interstitial H in amorphous In-Hf-Zn oxide (In:Hf:Zn = 3:1:2) (145-atom sample no. 4) was studied in HISS + transition-state theory with r2SCAN prefactors (remark: a learned potential made the glass; the activation energy is too high, to judge by measurements on In-Ga-Zn oxides), where its log10 of the defect diffusion coefficient in cm²/s for charge state +1 at 100 °C equals -18.1, its log10 of the defect diffusion coefficient in cm²/s for charge state +1 at 200 °C equals -14.6, its log10 of the defect diffusion coefficient in cm²/s for charge state +1 at 300 °C equals -12.3 and its log10 of the defect diffusion coefficient in cm²/s for charge state +1 at 400 °C equals -10.7.

Within DFT-r2SCAN, the F-for-O substitution in amorphous Ga-Zn oxide with 2 Ga to every 1 Zn (O site originally coordinated by three Ga atoms at 1.89, 1.93 and 1.96 Å) (remark: a learned potential made the glass; not checked against measurements; one site in one model; includes a lasting rearrangement of the glass) is found to have a Fermi level, counted upwards from the conduction band minimum, at which the ion takes two electrons and parts into a neutral O vacancy and a distant ion (charge +1) of 0.71 eV.

Within r2SCAN-D4/SMD//B3LYP-D4, H₃O⁺-mediated Al–N bond hydrolysis in AlCl₂(H₂O)–NHAl(OH)₂(H₂O) (AlN cluster model) in aqueous solution (hydrolysis reaction, 3 additional explicit waters, etchant concentration 1 mol/L) (remark: this method missed its lab check; the metal has fewer neighbors than in many solids, so may react far more easily than its film; the metal may hold too few waters; ωB97M-V's barriers on metals are below measured ones; forms with a further bridge, which can be much lower, were left out) is found to have a ΔG‡ at 25 °C (maximum rise in G from the reactants or any prior minimum) of 45.5 kJ/mol and a common logarithm of the transition-state theory (TST) rate per bond per second in 1 molar etchant at 25 °C of 4.8.

The N-As pair (NC–AsSi) in 4H-silicon carbide (space group No. 186) (global-minimum configuration found for each charge state) was studied in DFT-HSE06 (remark: not checked against measurements), where its CTL (+1/0) referenced to the valence band edge, cell volume changed hydrostatically by +1.5% equals 1.731 eV, its (+1/0) charge transition level above the VBM at +2% biaxial strain in the (001) plane equals 1.525 eV, its thermodynamic transition level (+1/0) relative to the valence band maximum, uniaxial stress along [100] giving -1% strain, energetically preferred orientation equals 1.705 eV and its thermodynamic transition level (+1/0) relative to the valence band maximum, uniaxial stress along [100] giving +1% strain, energetically preferred orientation equals 1.690 eV.

AlN (P63mc) with O on 6.25% of the N sites (3.0×10²¹ cm⁻³) (periodic array of neutral dopants, at the undoped r2SCAN lattice, no spin-orbit coupling) was studied in TASK on r2SCAN geometries (remark: not checked against measurements; its carriers are neither clearly free nor bound), where its doping-induced valence band edge shift (aligned at the host cores) equals -0.149 eV, its fraction of spectral weight preserved at the valence band edge equals 96 % and its O character of the VBM equals 1.4 %.

Within harmonic transition-state theory on optB88-vdW//rev-vdW-DF2, the reaction Hf(N(CH3)2)4* → Hf(N(CH3)2)3* + N(CH3)2* on Si-terminated HfSi(210) (axes b < c < a) (remark: the same calculation in rev-vdW-DF2 missed its lab check on barriers) is found to have a lg(k_fwd/s⁻¹) at 200 °C of 8.4, a lg(k_fwd/s⁻¹) at 300 °C of 9.3, a lg(k_fwd/s⁻¹) at 400 °C of 9.8, a log10(k_rev/s⁻¹) at 300 °C, per site at unit coverages of 2.3 and a base-10 logarithm of the reactive sticking coefficient at 300 °C of 0.0.

Within binary-encounter-Bethe (BEB) theory on G0W0 levels//ωB97X-D3(BJ), gaseous InMe2(nBu) (name: butyldimethylindium) (remark: not checked against measurements) is found to have an electron kinetic energy at the ionisation cross-section peak (E_peak) of 72 eV.

interstitial O near the interface of amorphous Al2O3 on amorphous InGaZn4O7 (0.1 Å into the amorphous Al2O3 from interface 1, bonded to 2 O at charge +2, bonded to 2 Al + 3 Zn at charge -2) was studied in DFT-r2SCAN (remark: one site in one model; the glass itself may hold the carrier; not converged with the cell's size; its depth differs with its charge; the same calculation in HSE06 missed its lab check), where its defect level (+2/0) above E_V of a-InGaZn₄O₇ equals 0.19 eV.

Within LAK with a full core hole on r2SCAN geometries, an O atom (neighbours Ga at 1.86 Å (which has 4 O), Zn at 1.98 Å (4 O), Zn at 2.06 Å (4 O), In at 2.25 Å (6 O)) in amorphous In-Ga-Zn-O (In:Ga:Zn = 2:1:3) (non-defective cell, melt-quench realization 6, spectrum broadened by 1 eV, photon energies calibrated using the experimental ZnO peak) (remark: not checked against measurements; a learned potential made the glass) is found to have a σ_peak (O K-edge absorption, 1st of 2 peaks) of 1.14 Mb and a maximum cross-section σ_max of O K-edge absorption peak 2 of 2 of 0.87 Mb.

An O atom (bonded to C; one of 3 alike) of intact adsorbed dicobalt hexacarbonyl tert-butylacetylene on clean α-Al₂O₃(0001) (at a coverage of 0.73/nm²) was studied in r2SCAN ΔSCF on r2SCAN+rVV10 geometries (remark: its lab check passed, but had no case like this; a bond of the surface opens; less sure, as electrons probably drifted into a level that the hole pulls down), where its BE(O 1s) relative to E_vac of the surface prior to adsorption (single-line experimental calibration) equals 539.49 eV, its O 1s core-level shift with respect to the substrate line equals 4.15 eV and its final-state (screening) contribution to the O 1s binding energy shift from the substrate line equals -0.10 eV.

A surface Pt atom (bonded to 9 Pt, and to N of the adsorbate; 0.2 Å above the adsorbate-free surface's top heavy atom; one of 2 alike) beside the adsorbed product of the step Ti(NMe2)4 → Ti(NMe2)3* + NMe2* on clean Pt(111) surface (at a coverage of 0.94/nm²) was studied in r2SCAN ΔSCF on r2SCAN+rVV10 geometries (remark: its lab check passed, but had no case like this; the program warned about the relaxation's electronic state; the product may have lower forms), where its binding energy of the Pt 4f7/2 photoemission line (zero at the Fermi level, calibrated using one measured line) equals 71.22 eV, its Pt 4f7/2 core-level shift with respect to the substrate line equals 0.15 eV, its initial-state component of the Pt 4f7/2 binding energy shift with respect to the substrate line equals 0.03 eV and its final-state (screening) contribution to the Pt 4f7/2 binding energy shift from the substrate line equals 0.12 eV.

A Zn atom (bonded to 3 O and 1 H; to 4 O without the defect; 1.72 Å from the defect) at an O vacancy holding one H (charge +1; as H on metal; the missing O was bonded to 2 In and 2 Zn; nearest metals Zn at 1.8 Å, Zn at 2.0 Å, In at 2.1 Å, In at 3.0 Å and In at 3.7 Å) in amorphous In-Zn mixed oxide with a molar In-to-Zn ratio of 2:1 was studied in DFT-r2SCAN (remark: such values missed their lab check; a learned potential made the glass; includes a lasting rearrangement of the glass), where its zinc-67 quadrupolar coupling C_Q equals 20.5 MHz and its quadrupolar asymmetry parameter η_Q equals 0.88.